Calculated properties

With DFT-PBEsol, we obtain for the (100) face of As$_{2}$Sc$_{3}$Se [Immm, no. 71] (7.6 Å film) a workfunction of 3.8 eV.

With MVS, we obtain for the (100) face of C$_{4}$MoW$_{3}$ [Imm2, no. 44] (4.3 Å film) a workfunction of 4.5 eV.

Calculations on the (001) face of Al$_{2}$Au$_{8}$Mg [C2/m, no. 12] (12.4 Å film) with DFT-PBEsol yield a workfunction of 4.6 eV.

Calculations on the (100) surface of CoAg3Cu2 [C2/m] (12.3 Å film) with DFT-HSE06 yield a workfunction of 4.1 eV.

Calculations on the (100) surface of SrMg2SnSi [I4mm] (6.9 Å film) with DFT (LDA) yield a workfunction of 3.4 eV.

Calculations on a sheet of Hf3S2SeTe3 [R3] (4 layers) with rVV10 (remark: doubtful) yield a workfunction of 4.8 eV.

With DFT-r2SCAN, we obtain for a (11$\bar{2}$0)-oriented slab of PdRh (about 10 Å thick, with Pt for the outermost Pd) a workfunction of 5.1 eV.

With TASK, we obtain for the (100) face of IrB (iridium monoboride) [Cmcm, no. 63] (10.1 Å film) a workfunction of 4.6 eV.

Calculations on a (001)-oriented slab of CSiTi$_{3}$ (about 12 Å thick (on the ordered crystal's own axes), with Hf for the outermost Ti) with DFT-HSE06 yield a workfunction of 4.0 eV.

With DFT-PBEsol, we obtain for the (10-10) surface of Hf6ZnSn2 [P-62m] (6.6 Å film) a workfunction of 4.0 eV.

Calculations on the (101) face of CuGaHf$_{4}$ [P4/mcc, no. 124] (8.1 Å film) with BEEF-vdW yield a workfunction of 3.9 eV.

With DFT-PBEsol, we obtain for the (110) face of Ba$_{8}$Pd$_{2}$Pt$_{3}$ [C2/m, no. 12] (7.6 Å film) (remark: doubtful: the differences between the cells may be largely numerical noise or rounding) a workfunction of 2.3 eV.

With DFT-PBEsol, we obtain for the (10$\bar{1}$0) face of CrRh$_{2}$ [P$\bar{6}$2m, no. 189] (6.1 Å film) a workfunction of 4.9 eV.

With r2SCAN+rVV10, we obtain for the (010) surface of Ti3Ru3Ni2Al2 [Amm2] (6.2 Å film) a workfunction of 4.7 eV.

Calculations on a sulfur substitutional on selenium (site 1 of 3) in a sheet of Se$_{3}$TeW$_{2}$ (8.33% S) with DFT-PBEsol (remark: doubtful) yield a workfunction of 5.0 eV.

Calculations on a (11$\bar{2}$0)-oriented slab of AsAuBi$_{2}$ (about 10 Å thick (on the ordered crystal's own axes), with Ni for the outermost Au) with DFT-HSE06 yield a workfunction of 4.4 eV.

With DFT (LDA), we obtain for the (11$\bar{2}$0) face of CMgTi$_{2}$ [R3m, no. 160] (9.2 Å film) a workfunction of 3.5 eV.

Calculations on the (001) face of PdScSi [Pnma, no. 62] (11.2 Å film) with r2SCAN+SOC yield a workfunction of 3.3 eV.

With MGGAC, we obtain for a (10$\bar{1}$0)-oriented slab of Al$_{6}$Cu$_{3}$Sr$_{2}$ (about 13 Å thick (on the ordered crystal's own axes), with Au for the outermost Cu) a workfunction of 3.2 eV.

Calculations on the (10$\bar{1}$0) face of Al$_{3}$Ca$_{3}$NiSi$_{2}$ [P$\bar{6}$2m, no. 189] (17.7 Å film) with DFT-HSE06 yield a workfunction of 3.1 eV.

Calculations on the (100) face of GaNi$_{4}$Ta [C2/m, no. 12] (8.5 Å film) with DFT-r2SCAN yield a workfunction of 4.7 eV.

Calculations on the (110) face of Hf$_{3}$Se [I$\bar{4}$, no. 82] (15.3 Å film) with MVS yield a workfunction of 3.2 eV.

Calculations on the (10$\bar{1}$0) face of Al$_{3}$RuTa$_{2}$ [P6$_{3}$/mmc, no. 194] (13.3 Å film) with r2SCAN+SOC yield a workfunction of 4.1 eV.

Calculations on the (010) face of Ge$_{2}$PSc$_{6}$Te$_{3}$ [C2/m, no. 12] (17.7 Å film) with DFT (LDA) yield a workfunction of 4.2 eV.

With DFT-r2SCAN, we obtain for the (110) surface of Sr3Ca4Zn [P4/mmm] (8.2 Å film) a workfunction of 2.7 eV.

With DFT-r2SCAN, we obtain for the (110) surface of MoMnFeAl [F-43m] (4.1 Å film) (remark: doubtful) a workfunction of 4.8 eV.

Calculations on the (11$\bar{2}$0) face of BaGa$_{2}$LaPd$_{2}$ [P$\bar{3}$m1, no. 164] (4.5 Å film) with DFT-HSE06 yield a workfunction of 3.2 eV.

Calculations on the (010) face of Au$_{2}$GaTe$_{3}$ [Cc, no. 9] (6.6 Å film) with DFT-r2SCAN yield a workfunction of 5.3 eV.

With DFT-r2SCAN, we obtain for the (010) surface of SrPdNiGa5 [Imm2] (14.2 Å film) a workfunction of 3.9 eV.

With DFT-HSE06, we obtain for the (110) face of Rh$_{2}$Sn [Pnma, no. 62] (8.4 Å film) a workfunction of 4.4 eV.

Calculations on the (10$\bar{1}$1) face of BaCa$_{2}$Mg$_{2}$Sn$_{2}$ [R$\bar{3}$m, no. 166] (4.3 Å film) with mBEEF yield a workfunction of 3.4 eV.

When ReO3 (Pm-3m) is measured, the work function is 6.75 eV (film, polycrystalline). Calculations on the (10-10) surface of ReO3 [P6/mmm] (6.2 Å film) with DFT-PBEsol yield a workfunction of 6.4 eV.